DFT results

Compound, Symmetry, Case, Method, Remark, Result
tetragonal MgRh4Zn2In, "P4/mmm, tetragonal", "Au at the Mg position, sublattice concentration 1/4", rMS-RPBEl, doubtful: it includes the strain energy of another functional's geometry, substitution energy 1.41 eV
monoclinic ordered MnCo4Al1.5In1.5, "Pm, monoclinic", -, PBEsol, -, "electronic density of states near the Fermi level (within about 0.4 eV) 0.733 states/eV per atom; spin polarization P close to the Fermi level 22.56 %; maximum atom-resolved spin moment 2.989 Bohr magnetons; energy of mixing ΔE_mix (reference states: MnCo4In3 and MnCo4Al3, both in space group R-3m) 43.27 meV atom⁻¹"
rhombohedral Y4RuCu2Zn(11-20) surface, "R-3m, rhombohedral", 9.7 Å slab, HSE06, -, theoretical band gap 0.00 eV
Au3NbTe4, P-43m, "Bi substituting for Te, 1 in 16", HSE06, doubtful: it includes the strain energy of another functional's geometry, substitution energy 1.55 eV
HfOsAs, P-62m, "(10-10) surface, 22.5 Å film", HSE06, doubtful: it includes the strain energy of another functional's geometry, specific surface energy 2.25 J/m2
hexagonal SrPdIn(10-10) surface, "P-62m, hexagonal", 6.5 Å slab, HSE06, -, work function Φ 2.57 eV
B2CS, I-42d, "In substituting for B, 1 in 32", TASK, -, theoretical widest band gap in the vicinity of the Fermi level 1.733 eV; theoretical HOMO-LUMO energy gap ΔEHL 1.733 eV
tetragonal AuAl(100) surface, "I4/mcm, tetragonal", 13.1 Å slab, r2SCAN+SOC, doubtful: it includes the strain energy of another functional's geometry, specific surface energy 0.67 J/m2
monoclinic ordered Ga0.75Al0.25BN2, "Cm, monoclinic", "neutral vacancy on the N sublattice (site 5 of 6), supercell of 32 atoms", r2SCAN-L, -, net spin magnetic moment per cell 1 Bohr magnetons; maximum atom-resolved spin moment 0.128 Bohr magnetons
Zr4ZnIn, C2/m, "(110) surface, 14.5 Å film", HISS, doubtful: it includes the strain energy of another functional's geometry, specific surface energy 1.67 J/m2
KH2NiPO5, Pmn21, "(100) surface, 5.5 Å film", PBEsol, -, net magnetic moment μ 0.20 μB per atom
hexagonal Ti3Pd3Ge2Si(10-10) surface, "P-62m, hexagonal", 5.7 Å slab, r2SCAN, -, work function Φ 3.78 eV
hexagonal TaCo3, "P6_3/mmc, hexagonal", "Rh at the Co position, sublattice concentration 1/18", SOGGA11, doubtful: it includes the strain energy of another functional's geometry, substitution energy -0.55 eV
W2Mo7Pt3, Pm, "neutral Pt-on-W antisite, 24-atom cell", r2SCAN, -, electronic density of states near the Fermi level (within about 0.4 eV) 0.725 states/eV per atom
orthorhombic TaTe5, "Cmcm, orthorhombic", "atomically thin sheet, 1 ML", rVV10, -, electronic density of states near the Fermi level (within about 0.2 eV) 0.472 states/eV per atom
tetragonal ordered CsMg0.5Cd0.5Bi, "P-4m2, tetragonal", "neutral Cd on the Mg site, 24-atom supercell, referenced to the pure elements", PBEsol, -, formation energy E_f 0.56 eV
rhombohedral tin disulfide (SnS2), "R-3m, rhombohedral", "atomically thin sheet, 1 ML", PBEsol+D3(BJ), -, electron effective mass 0.36 mₑ
tetragonal TaTi2O6(001) surface, "P4_2/mnm, tetragonal", 4.5 Å slab, HSEsol, doubtful: this k-mesh is coarse for a metal, electron affinity 2.86 eV
orthorhombic Fe2Pt3Ni3, "Pmmm, orthorhombic", "neutral interstitial B atom, supercell of 32 atoms", r2SCAN+rVV10, -, electronic density of states near the Fermi level (within about 0.4 eV) 0.625 states/eV per atom; spin polarization P close to the Fermi level -58.48 %; net spin magnetic moment per cell 39.6 Bohr magnetons; maximum atom-resolved spin moment 3.432 Bohr magnetons
RuZn4Cd2, I4/mmm, -, r2SCAN+SOC, doubtful: it includes the strain energy of another functional's geometry, "energy of mixing ΔE_mix (reference states: RuZn6 and RuCd6, both in space group Fm-3m) 69.83 meV atom⁻¹"
orthorhombic CsRbPdSe2(100) surface, "Imm2, orthorhombic", 15.3 Å slab, r2SCAN+SOC, doubtful: it includes the strain energy of another functional's geometry, specific surface energy 0.65 J/m2
Mg3Au2In, P4/mmm, "(101) surface, 12.5 Å film", r2SCAN, -, electronic density of states near the Fermi level (within about 0.2 eV) 0.321 states/eV per atom
orthorhombic La4NiPt5Mn2Si8, "Fmm2, orthorhombic", -, SevenNet-l3i5 (machine-learned potential), -, "shear modulus (VRH average) 41.81 GPa; VRH-averaged elastic modulus E 112.2 GPa; max. Γ phonon freq. (computed cell) 354.6 cm⁻¹; energy of mixing ΔE_mix (reference states: La2Ni3MnSi4 and La2Pt3MnSi4, both in space group P-4m2) -9.961 meV atom⁻¹; νH 0.342; aggregate compressional wave velocity VP 4.408 km/s"
HgGaTeI, P3m1, -, HSE06+D3, -, electron effective mass 0.14 mₑ
orthorhombic ZrMo2VS8, "Pmm2, orthorhombic", "As at the S position (next to 2 Mo and 1 V), sublattice concentration 1/16", r2SCAN+rVV10+SOC, -, electronic density of states near the Fermi level (within about 0.4 eV) 0.553 states/eV per atom
NiCuZnAl, P4mm, "neutral Cu-on-Zn antisite, 32-atom cell, from the pure elements", PBEsol, -, formation energy E_f 0.28 eV
cubic LaYAgCu(110) surface, "F-43m, cubic", 7.6 Å slab, HSE06, doubtful: it includes the strain energy of another functional's geometry, specific surface energy 0.93 J/m2
trigonal Zr2Pd4ZnAl(10-10) surface, "P-3m1, trigonal", 11.1 Å slab, LDA, -, theoretical band gap 0.00 eV
monoclinic SrSbS2I(110) surface, "P2_1/m, monoclinic", 16.8 Å slab, HISS, "doubtful: the cells may differ in a second way, such as a distortion that only some of them made, so their differences needn't come from the stated change", "theoretical direct gap Eg,dir 3.084 eV"
cubic LaPdSi, "P2_13, cubic", -, r2SCAN, -, formation energy from the elements -0.98 eV per atom
orthorhombic Zr3CoGe2, "Pnma, orthorhombic", -, PET-OMat-S (machine-learned potential), -, bulk modulus B0 126 GPa
orthorhombic Ag4Zn8Ga, "Pmm2, orthorhombic", "Cd at the Ag position (site 3 of 4), 25% Cd substitution", PBEsol, -, electronic density of states near the Fermi level (within about 0.4 eV) 0.266 states/eV per atom